Task: estimate the r2SCAN on HSE06 geometries result for a complex of substitutional carbon on the oxygen site and substitutional sulfur on the oxygen site in low quartz (SiO2) (charge +1, spin 1/2, about C1 symmetry, nucleus: C with 1 S at 1.76 Å and 2 Si at 1.86 Å, part of the defect and with the most spin).
Answer: net spin on the atom (in its Voronoi cell) 0.727 electrons

Q: What does r2SCAN ΔSCF give for an O atom (bonded to 3 Hf at 2.00 to 2.15 Å; 2.8 Å from the defect's centre; 3.1 Å into the amorphous HfO2 from the electrode's outer plane) at interstitial N (0.9 Å outside the electrode's outer plane) in a stack of amorphous HfO2 between Pt(111) electrodes (remark: atoms' shifts narrowly missed their lab check; one small model of the interface; the stack has a lower, rebuilt form; the shift's zero is unsure by a few tenths of an eV)?
A: The core-level O 1s binding-energy shift (relative to the mean line 3 to 5.5 Å from the metal in the amorphous HfO2 without the defect) is -0.33 eV.

Task: estimate the r²SCAN result for an O atom (bonded to 1 In and 3 Ga; 3.89 Å from the defect) at interstitial H (charge +1; as a hydroxyl; nearest metals Ga at 2.3 Å, Ga at 2.4 Å, In at 2.8 Å, Ga at 3.0 Å and Ga at 3.0 Å) in amorphous In-Ga mixed oxide with a molar In-to-Ga ratio of 1:2 (remark: such values missed their lab check; a learned potential made the glass).
Answer: quadrupole coupling C_Q of ¹⁷O -2.37 MHz and field-gradient asymmetry η 0.31

Q: What does harmonic transition-state theory on rev-vdW-DF2 give for the surface step AlH2* + CuCl* → AlH2Cl* + Cu* on the Al/Cu-terminated (101) surface of θ-CuAl2 (remark: this method missed its lab check on barriers)?
A: The log10 of the forward rate constant in s⁻¹ (200 °C, per site at unit coverages) is 9.9, the log10 of the forward rate constant in s⁻¹ (300 °C, per site at unit coverages) is 10.3, the log10 of the forward rate constant in s⁻¹ (400 °C, per site at unit coverages) is 10.7 and the log10 of the backward rate constant in s⁻¹ (300 °C, per site at unit coverages) is 8.8.

Q: What does r2SCAN-D4/SMD//B3LYP-D4 give for OH⁻-induced Ge-H bond rupture in the GeH(SiH3)2-H cluster of SiGe, with N(CH3)4⁺, in water (microsolvated by 3 additional H2O, c(preassociated etchant) = 1 mol/L, direct path without an adduct) (remark: this method missed its lab check)?
A: The Gibbs energy of the reactant complex relative to the separated reactants (25 °C) is 27.7 kJ/mol, the Gibbs energy of the intermediate relative to the separated reactants (with the bond broken and a new group on the center, 25 °C) is 106.3 kJ/mol, the Gibbs energy of the second transition state relative to the separated reactants (H transfer, 25 °C) is 100.8 kJ/mol and the Gibbs energy of the product complex relative to the separated reactants (25 °C) is 14.1 kJ/mol.

Q: What does r²SCAN give for vacancy-assisted indium migration in orthorhombic TiSi2 (space group Cmcm) (Si-site substitution plus Si vacancy, a < c < b cell convention) (remark: not checked against measurements; activation energies built on it missed their lab check)?
A: The migration barrier (along [100]) is 0.81 eV, the upper bound on the migration barrier (within the (010) plane) is 0.84 eV, the upper bound on the migration barrier (in all three dimensions) is 2.27 eV and the top of the highest hop in which the guest moves (above the lowest guest-vacancy pair) is 0.30 eV.

Q: What does B3LYP-D4/C-PCM give for the second transition state in the aqueous cleavage of the Ge-O bond of Ge(OH)3-OGe(OH)3 (a cluster model of GeO2) by acid hydrolysis with H3O⁺ (no further explicit waters, etchant at 1 mol/L, associative path; at this point: Ge-O breaks)?
A: The Ge-O distance (bond to the leaving group) is 2.536 Å and the magnitude of the imaginary frequency is 39 cm-1.

Q: What does PBEsol with a finer k-mesh on r2SCAN+rVV10 geometries give for a shorted capacitor of wurtzite Al0.67Sc0.33N (0001) between Mo(110) electrodes (8 cation planes thick, ordered alloy with zigzag chains of the rarer cation, at -1% biaxial strain, bcc Mo strained to fit the film, abrupt single-domain model) (remark: the same calculation in HSE06 missed its lab check; the electrode is strained by up to 5.3%)?
A: The electron barrier (interface that the polarization points away from) is 0.79 eV, the electron barrier (interface that the polarization points toward) is 0.72 eV, the hole barrier (interface that the polarization points away from) is 2.04 eV and the hole barrier (interface that the polarization points toward) is 2.11 eV.

Task: estimate the r²SCAN result for a Ga atom (bonded to 4 O at 1.80 to 1.87 Å) in amorphous 10:1:1 indium-gallium-zinc oxide (melt-quench model no. 6, without defects) (remark: such values missed their lab check; a learned potential made the glass).
Answer: quadrupole coupling C_Q of ⁷¹Ga 15.4 MHz and field-gradient asymmetry η 0.31

Task: estimate the rev-vdW-DF2 result for the reaction Si2H6* → 2 SiH3* on Si-terminated tetragonal MoSi2(112) precovered with 1.8 C6H6 per nm² (lateral cell area: 1.65 nm²).
Answer: Si-Si distance in the transition state (breaking bond) 2.57 Å, magnitude of the transition state's imaginary frequency (rigid slab) 242 cm-1, net Bader charge on the adsorbate in the transition state -0.20 e and zero-point correction to the forward barrier -0.03 eV

Task: estimate the r2SCAN on PBEsol geometries result for substitutional Cr on the Nb site at the 1/2⟨111⟩ edge dislocation in cubic Nb (space group Im-3m) (b = 1/2⟨111⟩, line direction ⟨112⟩, slip plane (110), defect spacing of 8.0 Å along the line) (remark: this method missed its lab check in other metals; relaxed with another moment than this method's).
Answer: binding energy to the dislocation (positive if they attract) 0.45 eV

Task: estimate the r2SCAN+rVV10//rev-vdW-DF2 result for the reaction CH3OH* → CH2OH* + H* on Mo(110) precovered with 4.5 N(CH3)2 per nm² (1.12 nm² cell) (remark: the same calculation in rev-vdW-DF2 missed its lab check on clean surfaces' barriers; the layer rearranges into a higher form than its reference, and a lower one may exist; it binds differently on the clean surface).
Answer: energy of the transition state less that on the clean surface, both relative to the gas 0.56 eV